DFT results

aluminium nitride, vacancy–magnesium complex (VN–MgAl), charge -1, spin 1/2, about Cs symmetry, nucleus: N with 4 Al at 1.87 to 1.91 Å, 4.87 Å from the atom with the most spin, mean of 2 alike; hybrid DFT (HSE06); isotropic ¹⁴N hyperfine coupling a: 21.6 MHz; axial ¹⁴N hyperfine coupling b (A∥ = a + 2b): 1.88 MHz; quadrupole coupling eQVzz/h of ¹⁴N: -0.08 MHz; net spin on the atom (in its Voronoi cell): 0.046 electrons; net s spin on the atom (in its PAW sphere): 0.007 electrons; net p spin on the atom (in its PAW sphere): 0.023 electrons